Relaxed structures from a DFT study of F at the coincidence interface of Ru(0001) with N-terminated TiN(111)

They can include metastable forms and reference structures, such as a clean host or a free molecule. Learned potentials proposed many of the starting structures, and made any amorphous part.

A slab (FN52Ru96Ti39), relaxed in r2SCAN with the first 42 atoms held:
188
Lattice="10.8172 0 0 -5.4086 9.368 0 0 0 32.32" pbc="T T F"
Ti 9.144 0.447 12.426
Ti 2.055 4.119 12.426
Ti -0.004 6.265 12.419
Ti 2.906 6.959 12.419
Ti -2.037 8.423 12.426
Ti 0.85 9.132 12.419
Ti 4.148 1.972 12.506
Ti 7.049 2.635 12.461
Ti -0.861 3.333 12.506
Ti 4.997 4.84 12.461
Ti -2.885 5.514 12.461
Ti 5.874 7.683 12.506
Ti 1.251 1.207 12.551
N 6.66 4.33 13.327
N 5.814 1.442 13.391
N 8.689 2.129 13.389
N 3.739 3.672 13.389
N -1.234 5.041 13.391
N 4.582 6.506 13.391
N -3.267 7.187 13.389
N 2.965 0.698 13.546
N 0.834 2.946 13.546
N 1.654 5.78 13.539
N -0.399 7.939 13.539
N 2.498 8.637 13.539
N 5.362 9.345 13.546
Ru 1.289 4.349 15.199
Ru -1.455 8.971 15.199
Ru 3.919 9.037 15.199
Ru 2.671 1.917 15.264
Ru 5.382 1.933 15.306
Ru 8.087 2.047 15.318
Ru -0.074 2.081 15.264
Ru 3.969 4.234 15.318
Ru 6.66 4.33 15.319
Ru -1.444 4.422 15.306
Ru 2.573 6.64 15.287
Ru 5.222 6.634 15.306
Ru -2.895 6.707 15.318
Ru -0.114 6.713 15.287
Ru -4.252 8.99 15.264
Ru 1.293 9.004 15.287
N 0.007 0.008 6.517
N 2.911 0.729 6.517
N 5.824 1.448 6.505
N 8.743 2.166 6.507
N 0.835 2.884 6.517
N 3.744 3.607 6.507
N 6.659 4.33 6.499
N -1.245 5.047 6.505
N 1.667 5.767 6.502
N 4.581 6.494 6.505
N -3.326 7.216 6.507
N -0.417 7.935 6.502
N 2.502 8.655 6.502
Ti 1.251 7.452 7.243
Ti 4.575 0.246 7.26
Ti 7.489 0.969 7.253
Ti -0.415 1.687 7.272
Ti 2.499 2.409 7.272
Ti 5.41 3.131 7.252
Ti 8.322 3.848 7.252
Ti 0.421 4.567 7.26
Ti 3.334 5.292 7.253
Ti 6.245 6.011 7.252
Ti -1.662 6.728 7.253
Ti 4.165 8.176 7.26
Ti -3.741 8.893 7.272
N 9.162 0.487 8.803
N 1.251 1.207 8.825
N 4.157 1.929 8.804
N 7.078 2.651 8.793
N -0.827 3.363 8.804
N 2.08 4.084 8.803
N 4.997 4.807 8.793
N -2.913 5.531 8.793
N 0.001 6.249 8.787
N 2.918 6.971 8.787
N 5.832 7.698 8.804
N -2.081 8.418 8.803
N 0.834 9.136 8.787
Ti 0.008 0.006 9.946
Ti 2.912 0.731 9.946
Ti 5.809 1.436 9.916
Ti 8.737 2.157 9.917
Ti 0.832 2.884 9.946
Ti 3.739 3.617 9.917
Ti 6.659 4.33 9.887
Ti -1.227 5.04 9.916
Ti 1.672 5.783 9.905
Ti 4.578 6.513 9.916
Ti -3.315 7.215 9.917
Ti -0.405 7.922 9.904
Ti 2.486 8.652 9.905
N 4.577 0.24 11.143
N 7.492 0.962 11.126
N 5.406 3.124 11.11
N 8.33 3.847 11.11
N 0.425 4.571 11.142
N 3.326 5.293 11.126
N 6.242 6.018 11.11
N -1.657 6.735 11.126
N 1.251 7.452 11.139
N 4.159 8.178 11.142
N -0.404 1.688 11.176
N 2.495 2.4 11.176
N -3.747 8.902 11.176
Ru -0.105 0.438 17.335
Ru 2.595 0.418 17.338
Ru 5.295 0.414 17.346
Ru 8.016 0.43 17.337
Ru 1.261 2.766 17.337
Ru -0.085 5.107 17.348
Ru 2.602 5.104 17.336
Ru -1.46 7.457 17.337
Ru 1.25 7.453 17.334
Ru 3.948 7.468 17.348
Ru 3.951 2.75 17.365
Ru -1.436 2.776 17.366
Ru 6.664 2.775 17.373
Ru -2.813 5.112 17.373
Ru 5.309 5.103 17.373
Ru -4.173 7.464 17.366
Ru -0.097 1.991 19.489
Ru 2.604 1.981 19.489
Ru 5.314 1.984 19.483
Ru 8.015 1.994 19.482
Ru -1.454 4.337 19.485
Ru 1.257 4.326 19.474
Ru 3.959 4.322 19.484
Ru 6.659 4.329 19.494
Ru -2.814 6.671 19.486
Ru -0.104 6.671 19.469
Ru 2.604 6.668 19.468
Ru 5.3 6.667 19.483
Ru -4.165 9.015 19.489
Ru -1.459 9.009 19.474
Ru 1.253 9.016 19.468
Ru 3.954 9.02 19.47
Ru -0.104 0.426 21.64
Ru 2.599 0.425 21.643
Ru 5.307 0.423 21.634
Ru 8.014 0.422 21.636
Ru -1.45 2.766 21.637
Ru 1.246 2.768 21.643
Ru 3.952 2.767 21.632
Ru 6.659 2.767 21.637
Ru -2.806 5.113 21.635
Ru -0.101 5.112 21.636
Ru 2.598 5.112 21.629
Ru 5.304 5.112 21.637
Ru -4.161 7.459 21.637
Ru -1.454 7.456 21.631
Ru 1.25 7.453 21.625
Ru 3.951 7.458 21.64
Ru -0.103 1.983 23.776
Ru 2.601 1.989 23.768
Ru 5.304 1.989 23.768
Ru 8.009 1.988 23.765
Ru -1.458 4.329 23.773
Ru 1.25 4.329 23.77
Ru 3.952 4.329 23.768
Ru 6.655 4.33 23.77
Ru -2.811 6.672 23.773
Ru -0.104 6.673 23.76
Ru 2.601 6.67 23.771
Ru 5.305 6.671 23.766
Ru -4.163 9.017 23.776
Ru -1.457 9.016 23.77
Ru 1.249 9.015 23.771
Ru 3.957 9.017 23.772
Ru -0.106 0.426 25.839
Ru 2.632 0.42 25.81
Ru 5.306 0.428 25.815
Ru 7.979 0.412 25.808
Ru -1.46 2.801 25.806
Ru 1.255 2.8 25.81
Ru 3.956 2.77 25.816
Ru 6.654 2.77 25.815
Ru -2.809 5.11 25.814
Ru -0.103 5.113 25.809
Ru 2.602 5.109 25.815
Ru 5.304 5.107 25.815
Ru -4.136 7.432 25.807
Ru 3.924 7.431 25.807
Ru -1.456 7.454 25.809
Ru 1.249 7.453 25.807
F -0.154 0.407 27.774

A slab (FN52Ru96Ti39), relaxed in r2SCAN with the first 42 atoms held:
188
Lattice="10.8172 0 0 -5.4086 9.368 0 0 0 32.32" pbc="T T F"
Ti 9.144 0.447 12.426
Ti 2.055 4.119 12.426
Ti -0.004 6.265 12.419
Ti 2.906 6.959 12.419
Ti -2.037 8.423 12.426
Ti 0.85 9.132 12.419
Ti 4.148 1.972 12.506
Ti 7.049 2.635 12.461
Ti -0.861 3.333 12.506
Ti 4.997 4.84 12.461
Ti -2.885 5.514 12.461
Ti 5.874 7.683 12.506
Ti 1.251 1.207 12.551
N 6.66 4.33 13.327
N 5.814 1.442 13.391
N 8.689 2.129 13.389
N 3.739 3.672 13.389
N -1.234 5.041 13.391
N 4.582 6.506 13.391
N -3.267 7.187 13.389
N 2.965 0.698 13.546
N 0.834 2.946 13.546
N 1.654 5.78 13.539
N -0.399 7.939 13.539
N 2.498 8.637 13.539
N 5.362 9.345 13.546
Ru 1.289 4.349 15.199
Ru -1.455 8.971 15.199
Ru 3.919 9.037 15.199
Ru 2.671 1.917 15.264
Ru 5.382 1.933 15.306
Ru 8.087 2.047 15.318
Ru -0.074 2.081 15.264
Ru 3.969 4.234 15.318
Ru 6.66 4.33 15.319
Ru -1.444 4.422 15.306
Ru 2.573 6.64 15.287
Ru 5.222 6.634 15.306
Ru -2.895 6.707 15.318
Ru -0.114 6.713 15.287
Ru -4.252 8.99 15.264
Ru 1.293 9.004 15.287
N 0.007 0.008 6.517
N 2.911 0.729 6.517
N 5.824 1.448 6.505
N 8.743 2.166 6.507
N 0.835 2.884 6.517
N 3.744 3.607 6.507
N 6.66 4.33 6.499
N -1.244 5.047 6.505
N 1.667 5.767 6.503
N 4.581 6.494 6.505
N -3.325 7.216 6.507
N -0.417 7.935 6.503
N 2.502 8.655 6.503
Ti 1.251 7.452 7.243
Ti 4.575 0.246 7.26
Ti 7.489 0.969 7.253
Ti -0.415 1.687 7.272
Ti 2.5 2.409 7.272
Ti 5.411 3.131 7.252
Ti 8.322 3.848 7.252
Ti 0.421 4.567 7.26
Ti 3.334 5.292 7.253
Ti 6.246 6.011 7.252
Ti -1.662 6.728 7.253
Ti 4.165 8.176 7.26
Ti -3.741 8.892 7.272
N 9.162 0.487 8.803
N 1.251 1.207 8.825
N 4.157 1.929 8.804
N 7.078 2.651 8.793
N -0.827 3.363 8.804
N 2.08 4.084 8.803
N 4.997 4.807 8.793
N -2.913 5.531 8.793
N 0.001 6.249 8.787
N 2.918 6.971 8.788
N 5.832 7.697 8.805
N -2.081 8.418 8.803
N 0.834 9.136 8.788
Ti 0.008 0.006 9.946
Ti 2.913 0.731 9.946
Ti 5.809 1.436 9.916
Ti 8.737 2.157 9.917
Ti 0.833 2.884 9.946
Ti 3.739 3.617 9.918
Ti 6.66 4.33 9.888
Ti -1.226 5.04 9.916
Ti 1.672 5.783 9.905
Ti 4.578 6.513 9.916
Ti -3.315 7.215 9.917
Ti -0.405 7.922 9.904
Ti 2.486 8.652 9.905
N 4.578 0.24 11.143
N 7.492 0.962 11.126
N 5.407 3.124 11.11
N 8.33 3.847 11.11
N 0.425 4.571 11.142
N 3.326 5.293 11.126
N 6.242 6.018 11.11
N -1.657 6.735 11.126
N 1.251 7.452 11.139
N 4.159 8.178 11.142
N -0.404 1.688 11.176
N 2.495 2.4 11.176
N -3.747 8.902 11.177
Ru -0.105 0.438 17.335
Ru 2.594 0.418 17.337
Ru 5.294 0.414 17.346
Ru 8.017 0.429 17.337
Ru 1.261 2.766 17.337
Ru -0.085 5.108 17.347
Ru 2.602 5.104 17.337
Ru -1.46 7.457 17.337
Ru 1.25 7.452 17.334
Ru 3.949 7.469 17.347
Ru -1.436 2.776 17.365
Ru 3.951 2.751 17.365
Ru 6.663 2.776 17.373
Ru -2.814 5.113 17.372
Ru 5.309 5.103 17.373
Ru -4.173 7.465 17.365
Ru -0.096 1.993 19.491
Ru 2.603 1.982 19.491
Ru 5.314 1.985 19.484
Ru 8.015 1.994 19.476
Ru -1.452 4.337 19.484
Ru 1.256 4.327 19.473
Ru 3.958 4.323 19.485
Ru 6.658 4.33 19.494
Ru -2.813 6.672 19.485
Ru -0.104 6.672 19.467
Ru 2.604 6.669 19.467
Ru 5.299 6.667 19.485
Ru -4.165 9.015 19.492
Ru -1.459 9.01 19.473
Ru 1.253 9.014 19.466
Ru 3.953 9.019 19.472
Ru -0.106 0.427 21.635
Ru 2.603 0.427 21.638
Ru 5.307 0.425 21.631
Ru 8.01 0.422 21.634
Ru -1.452 2.771 21.636
Ru 1.245 2.77 21.642
Ru 3.956 2.766 21.636
Ru 6.657 2.769 21.64
Ru -2.806 5.112 21.634
Ru -0.103 5.112 21.64
Ru 2.598 5.112 21.632
Ru 5.306 5.109 21.641
Ru -4.16 7.455 21.632
Ru -1.453 7.456 21.63
Ru 1.25 7.457 21.63
Ru 3.949 7.458 21.639
Ru 8.011 1.988 23.738
Ru -0.101 1.994 23.78
Ru 2.599 1.99 23.771
Ru 5.302 1.994 23.778
Ru -1.45 4.33 23.779
Ru 1.249 4.332 23.766
Ru 3.949 4.331 23.767
Ru 6.65 4.329 23.779
Ru -2.808 6.674 23.767
Ru -0.104 6.673 23.767
Ru 2.599 6.67 23.766
Ru 5.303 6.673 23.769
Ru -4.161 9.015 23.769
Ru -1.456 9.015 23.765
Ru 1.253 9.01 23.776
Ru 3.948 9.01 23.776
Ru -0.07 0.409 25.806
Ru 2.601 0.43 25.813
Ru 5.275 0.407 25.804
Ru 8.009 0.436 25.823
Ru -1.463 2.766 25.823
Ru 1.259 2.774 25.816
Ru 3.941 2.771 25.813
Ru 6.667 2.764 25.82
Ru -2.809 5.15 25.803
Ru -0.095 5.124 25.814
Ru 2.599 5.112 25.82
Ru 5.295 5.12 25.812
Ru 1.246 7.443 25.811
Ru 3.953 7.441 25.813
Ru -4.162 7.453 25.81
Ru -1.452 7.455 25.811
F 8.027 1.994 27.448

A slab (FN52Ru96Ti39), relaxed in r2SCAN with the first 42 atoms held:
188
Lattice="10.8172 0 0 -5.4086 9.368 0 0 0 32.32" pbc="T T F"
Ti 9.144 0.447 12.426
Ti 2.055 4.119 12.426
Ti -0.004 6.265 12.419
Ti 2.906 6.959 12.419
Ti -2.037 8.423 12.426
Ti 0.85 9.132 12.419
Ti 4.148 1.972 12.506
Ti 7.049 2.635 12.461
Ti -0.861 3.333 12.506
Ti 4.997 4.84 12.461
Ti -2.885 5.514 12.461
Ti 5.874 7.683 12.506
Ti 1.251 1.207 12.551
N 6.66 4.33 13.327
N 5.814 1.442 13.391
N 8.689 2.129 13.389
N 3.739 3.672 13.389
N -1.234 5.041 13.391
N 4.582 6.506 13.391
N -3.267 7.187 13.389
N 2.965 0.698 13.546
N 0.834 2.946 13.546
N 1.654 5.78 13.539
N -0.399 7.939 13.539
N 2.498 8.637 13.539
N 5.362 9.345 13.546
Ru 1.289 4.349 15.199
Ru -1.455 8.971 15.199
Ru 3.919 9.037 15.199
Ru 2.671 1.917 15.264
Ru 5.382 1.933 15.306
Ru 8.087 2.047 15.318
Ru -0.074 2.081 15.264
Ru 3.969 4.234 15.318
Ru 6.66 4.33 15.319
Ru -1.444 4.422 15.306
Ru 2.573 6.64 15.287
Ru 5.222 6.634 15.306
Ru -2.895 6.707 15.318
Ru -0.114 6.713 15.287
Ru -4.252 8.99 15.264
Ru 1.293 9.004 15.287
F 6.245 6.02 3.877
Ti 6.245 6.014 5.639
N 6.664 4.313 6.371
N 4.565 6.497 6.378
N -3.314 7.225 6.382
N 0.003 0.006 6.524
N 2.893 0.716 6.535
N 5.82 1.46 6.524
N 8.741 2.186 6.524
N 0.834 2.883 6.535
N 3.747 3.604 6.516
N -1.244 5.051 6.513
N 1.686 5.757 6.522
N -0.426 7.924 6.521
N 2.514 8.652 6.52
Ti 5.43 3.175 7.231
Ti 8.285 3.889 7.232
Ti 3.389 5.302 7.235
Ti -1.711 6.722 7.234
Ti 4.193 8.136 7.237
Ti 4.57 0.245 7.268
Ti 7.49 0.973 7.26
Ti -0.425 1.694 7.29
Ti 2.496 2.396 7.291
Ti 0.433 4.57 7.279
Ti 1.252 7.448 7.25
Ti -3.758 8.838 7.252
N 9.158 0.505 8.813
N 1.246 1.215 8.839
N 4.142 1.915 8.816
N 7.07 2.676 8.773
N -0.817 3.361 8.819
N 2.073 4.073 8.817
N 4.949 4.763 8.849
N -2.85 5.514 8.848
N 0.019 6.244 8.799
N 2.945 6.965 8.77
N -2.099 8.397 8.784
N 0.834 9.136 8.79
N 5.818 7.759 8.862
Ti 6.647 4.359 9.828
Ti 0.007 0.017 9.947
Ti 5.793 1.439 9.916
Ti 8.728 2.171 9.921
Ti 3.736 3.611 9.922
Ti -1.225 5.033 9.92
Ti 1.684 5.782 9.907
Ti 4.614 6.506 9.851
Ti -3.332 7.184 9.854
Ti -0.399 7.908 9.901
Ti 2.495 8.662 9.902
Ti 2.902 0.721 9.952
Ti 0.834 2.887 9.954
N 4.576 0.235 11.138
N 7.489 0.964 11.122
N 5.406 3.116 11.112
N 8.332 3.846 11.114
N 3.327 5.294 11.129
N 6.241 6.018 11.094
N -1.655 6.739 11.126
N 1.254 7.453 11.134
N 4.153 8.18 11.14
N -0.41 1.693 11.187
N 2.49 2.389 11.188
N 0.437 4.574 11.152
N -3.746 8.903 11.181
Ru -0.105 0.438 17.337
Ru 2.594 0.418 17.338
Ru 5.296 0.414 17.346
Ru 8.017 0.43 17.336
Ru 1.261 2.766 17.336
Ru -0.085 5.107 17.348
Ru 2.602 5.104 17.337
Ru -1.46 7.457 17.337
Ru 1.25 7.453 17.334
Ru 3.948 7.469 17.348
Ru 3.952 2.75 17.365
Ru -1.436 2.776 17.365
Ru 6.664 2.775 17.373
Ru -2.814 5.112 17.373
Ru 5.309 5.103 17.373
Ru -4.174 7.465 17.365
Ru -0.097 1.992 19.492
Ru 2.604 1.981 19.492
Ru 5.314 1.984 19.485
Ru 8.015 1.994 19.485
Ru -1.454 4.337 19.485
Ru 1.256 4.327 19.473
Ru 3.958 4.322 19.485
Ru 6.659 4.33 19.496
Ru -2.813 6.672 19.486
Ru -0.105 6.672 19.467
Ru 2.603 6.669 19.468
Ru 5.3 6.667 19.485
Ru -4.165 9.015 19.492
Ru -1.459 9.009 19.473
Ru 1.252 9.015 19.467
Ru 3.954 9.02 19.472
Ru -0.105 0.426 21.641
Ru 2.603 0.426 21.641
Ru 5.306 0.424 21.638
Ru 8.01 0.424 21.633
Ru -1.453 2.769 21.636
Ru 1.249 2.771 21.641
Ru 3.952 2.767 21.636
Ru 6.658 2.768 21.64
Ru -2.806 5.113 21.64
Ru -0.101 5.114 21.638
Ru 2.598 5.112 21.633
Ru 5.303 5.112 21.64
Ru -4.161 7.455 21.636
Ru -1.452 7.455 21.634
Ru 1.249 7.453 21.628
Ru 3.95 7.454 21.638
Ru -0.104 1.988 23.773
Ru 2.599 1.988 23.773
Ru 5.304 1.988 23.77
Ru 8.01 1.988 23.77
Ru -1.456 4.33 23.77
Ru 1.248 4.33 23.768
Ru 3.951 4.33 23.77
Ru 6.656 4.33 23.772
Ru -2.809 6.674 23.77
Ru -0.104 6.673 23.769
Ru 2.599 6.672 23.769
Ru 5.304 6.673 23.771
Ru -4.161 9.015 23.773
Ru -1.457 9.014 23.768
Ru 1.249 9.014 23.769
Ru 3.952 9.014 23.768
Ru -0.103 0.427 25.818
Ru 2.6 0.429 25.818
Ru 5.308 0.425 25.815
Ru 8.009 0.425 25.816
Ru -1.455 2.769 25.815
Ru 1.248 2.769 25.818
Ru 3.953 2.768 25.815
Ru 6.657 2.768 25.814
Ru -2.807 5.112 25.814
Ru -0.103 5.115 25.816
Ru 2.6 5.112 25.816
Ru 5.304 5.111 25.814
Ru -4.161 7.454 25.815
Ru -1.455 7.454 25.816
Ru 1.249 7.453 25.813
Ru 3.95 7.452 25.816
